Formula, Case, Functional, Remark, Result
one Co atom on free-standing monolayer GaS with one S vacancy in the upper face, where it lands from below, r2SCAN+rVV10, -, Bader charge of Co 0.61 e; Hirshfeld moment of Co 1.83 μB; net spin moment 1 μB; shortest Co-S distance 2.19 Å; shortest Co-Ga distance 2.32 Å
clean Si-Co-Si trilayer-terminated CoSi₂(111), "surface Co atom (bonded to 7 Si, and to Zr of the adsorbate; 0.6 Å below the adsorbate-free surface's top heavy atom; one of 3 alike) beside intact adsorbed Zr(NMe2)4, θ = 0.91 nm⁻²", r2SCAN on r2SCAN+rVV10 geometries, -, "Bader charge of Co (ground state) -1.16 e; Bader charge of Co (with the core hole, counting its charge) -0.87 e"
clean Co(0001), "surface Co atom (bonded to H and 9 Co; level with the adsorbate-free surface's top heavy atom; one of 2 alike) beside reacted PhSH (split into C6H5S (on Co) and H (on Co)), θ = 1.19 nm⁻²", r2SCAN on r2SCAN+rVV10 geometries, other products may be lower, "Bader charge of Co (ground state) 0.04 e; Bader charge of Co (with the core hole, counting its charge) -0.07 e; local spin moment of Co (ground state) 1.79 μB; local spin moment of Co (with the core hole) 0.47 μB"
"interstitial Co in p-OSG (SiCOH), CH3/Si = 2/3", "q = 0, mean over supercells", DFT-r2SCAN, the glass is a bond-switching model; charge or spin leaves the guest in some cells; a saddle is unconfirmed; an electronic state is unsure, Bader charge of Co (at the transition state of migration) 0.50 e; net spin moment (at the transition state of migration) 1.7 μB; distance from Co to its nearest atom (at the transition state of migration) 1.54 Å; strain energy of the glass (at the transition state of migration) 4.89 eV